Simulation summary

| Compound | Symmetry | System | Theory | Remark | Result |
|---|---|---|---|---|---|
| hydroxylated α-cristobalite SiO2(101) (single silanols, 4.9 OH/nm²) | - | band of the Si-O stretch of OH bonded to Si (mixed with the bend of OH bonded to Si; motion of the slab's own bonds; 6 modes per cell) at the reacting site before the step O-H* + SiMe2(NMe2)2 → O-SiMe(NMe2)2* + CH4, supercell cross-section 1.6 nm² | DFT (PBEsol) | not checked against measurements; rough, from few k-points | infrared intensity (per cell, summed over both in-plane directions) 740 km/mol |
| OsAl | Pm-3m | Sc diffusion via vacancies, Sc on an Os site next to an Os vacancy, the lowest-energy complex having Sc shifted to Al's site, μ limits set by elemental references or spontaneous vacancies, other phases excluded | optB86b-vdW on r2SCAN geometries | the same calculation in r2SCAN missed its lab check; an upper bound; diffusion in real samples may be far faster | activation energy of diffusion with equilibrium vacancies (Os-rich) 3.98 eV; activation energy of diffusion with equilibrium vacancies (Al-rich) 3.25 eV |
| the reaction Si3H8* → SiH3SiHSiH3* + H* on Ni/Si-terminated NiSi(111) precovered with 1.9 acac per nm² | - | 1.54 nm² cell, acac: acetylacetonate | harmonic transition-state theory on r2SCAN+rVV10//rev-vdW-DF2 | the same calculation in rev-vdW-DF2 missed its lab check on clean surfaces' barriers; any barrier to entering the layer is left out | log10 of the reaction probability per collision from the gas (300 °C, if the layer doesn't block it) -0.2 |
| hydroxylated rutile-phase SnO2(110) bearing 4.7 terminal and 4.7 bridging OH groups per nm² | - | reaction OH* + AcOH → OAc* + H2O (surface group's replacement), periodic surface cell, 1.29 nm² | transition-state theory on HSE06-D3(BJ)//r2SCAN+rVV10 | not checked against measurements; sensitive to the slab's thickness | log10 of the rate of crossing the barrier in s⁻¹ (from the gas at 1 Torr, per free site, 100 °C) -4.3; log10 of the rate of crossing the barrier in s⁻¹ (from the gas at 1 Torr, per free site, 200 °C) -3.5; log10 of the rate of crossing the barrier in s⁻¹ (from the gas at 1 Torr, per free site, 300 °C) -2.9; log10 of the rate of crossing the barrier in s⁻¹ (from the gas at 1 Torr, per free site, 400 °C) -2.5; log10 of the rate constant of crossing the barrier in s⁻¹ (from the adsorbed state, 100 °C) -1.6; log10 of the rate constant of crossing the barrier in s⁻¹ (from the adsorbed state, 200 °C) 1.2 |
| orthorhombic antipolar Hf0.75Zr0.25O2 (space group No. 61, Pbca) containing aluminum on 12.5% of its cation sites and charge-balancing oxygen vacancies on 3.12% of its O sites | - | fully relaxed, single Hf21Zr7Al4O62 SQS | HSE06 on r2SCAN+rVV10 geometries | not checked against measurements | highest filled level relative to the polar Pca21 phase's (aligned at the anions) -0.05 eV; lowest empty level relative to the polar Pca21 phase's (aligned at the anions) 0.03 eV |
| monoclinic HfO2 | P21/c | Ta dopant on a Hf site complexed with a N dopant on an O site, charge 0, on the O site with 4 Hf at 2.14 to 2.25 Å, atom: Hf with 6 O at 2.04 to 2.27 Å and 1 N at 2.17 Å, 2.2 Å from the defect | HSE06 ΔSCF on r2SCAN geometries | such values missed their lab check, which had only other elements; the frozen core may make Hf's shifts 10 to 20% too large | core-level Hf 4f binding-energy shift (relative to the perfect crystal) -0.33 eV |
| CN adlayer on the Al/Ru-terminated RuAl(110) surface | - | cell cross-section 1.01 nm^2 | r2SCAN+rVV10//rev-vdW-DF2 | not checked against measurements; at best metastable in rev-vdW-DF2; a forced packing, past saturation; the slab's lower magnetic state isn't used | mean formation energy per adsorbate (13.8 per nm², against CH4(g), NH3(g) and H2(g)) 3.59 eV |
| bare (0001)-oriented Ru | - | band of the rock of CH3 bonded to N (mixed with the Ta-N stretch of N bonded to two C, Ru and Ta; the 4th highest in wavenumber of 4 such; one mode per cell) at the reacting site after the step Ta(NMe2)5 → Ta(NMe2)4* + NMe2*, supercell cross-section 1.0 nm² | r2SCAN+rVV10 | the product may have lower forms | share of the named motion in the band 46 % |
| α-Al2O3 | - | Te dopant on an O site, total spin moment of 0 μB in the +6 charge state and 1 μB in the +5 charge state | HSE06 hybrid DFT | it has rearranged away from the named sites; the same atoms are lower as another defect; an unsure charge correction | mass-weighted displacement ΔQ between the charge states (+6/+5) 4.28 amu^½ Å; largest displacement of an atom between the charge states (+6/+5) 0.31 Å |
| 4H-SiC | P63mc | O at an interstitial site complexed with a native C interstitial, total spin moment of 0 μB in the +2 charge state and 1 μB in the +1 charge state | HISS + one-dimensional multiphonon theory with HSE06 coupling | such values missed their lab check badly, and real capture can be far faster | direct multiphonon capture cross-section at 300 K (hole capture at charge +1) 1.5e-20 cm² |
| gaseous InMe2(dmp) | - | name: (3-dimethylaminopropyl)dimethylindium (DADI) | binary-encounter-Bethe (BEB) theory on Hartree-Fock orbitals with an ωB97M-V threshold | this method missed its lab check | peak total electron-impact ionization cross section 25.4 Å² |
| c-Si | - | B at an interstitial site, defect charge of -1 | HSE06 hybrid DFT | rough, as its electronic state depends on the k-points | on-site force constant of B (softest direction) 8.4 eV/Å²; on-site force constant of B (intermediate direction) 10.4 eV/Å²; on-site force constant of B (stiffest direction) 24.3 eV/Å² |
| Ge at the Mo/TiN coincidence phase boundary, (110) plane of Mo against the N-terminated (111) plane of TiN | - | one solute atom per 0.98 nm², with TiN strained 0.2% and -2.7% to fit a 14:13 surface-cell match at 0.8° rotation | DFT (PBEsol) | not checked against measurements; an idealized interface, with no sites tried inside the TiN | segregation energy from a substitutional site in bulk Mo (negative if bound) (most stable site) -0.30 eV |
| rutile TiO2 | - | Mg dopant on a Ti site complexed with a Mg dopant on a Ti site, charge -1, spin 1/2, about C1 symmetry, nucleus: Mg with 6 O at 1.98 to 2.25 Å, part of the defect, 2.96 Å from the atom with the most spin | HSE06 hybrid DFT | this charge is never the stable one; the isotropic part lacks core polarization | isotropic ²⁵Mg hyperfine coupling a -0.66 MHz; axial ²⁵Mg hyperfine coupling b (A∥ = a + 2b) -0.53 MHz |
| near-interfacial V_In defect containing 2 added H atoms, a-HfO2 on a-In2O3 | - | 0.8 Å deep in a-In2O3, measured from interface 1 | HISS | one site in one model; the carrier is trapped on other atoms nearby; not checked against measurements | binding energy (positive if bound) relative to 2 free H atoms (charge 0 before and after) 9.46 eV |
| reaction Rh(acac)(cod)* + O* → Rh(cyclo[CH2CH2CHCHCH2CHCHCH])(acac)* + OH* on Rh(100) | - | acac: acetylacetonate, cod: 1,5-cyclooctadiene | harmonic transition-state theory on optB88-vdW//rev-vdW-DF2 | the same calculation in rev-vdW-DF2 missed its lab check on barriers | log10 of the forward rate constant in s⁻¹ (200 °C, per site at unit coverages) 0.6; log10 of the forward rate constant in s⁻¹ (300 °C, per site at unit coverages) 2.7; log10 of the forward rate constant in s⁻¹ (400 °C, per site at unit coverages) 4.1; log10 of the backward rate constant in s⁻¹ (300 °C, per site at unit coverages) 1.1 |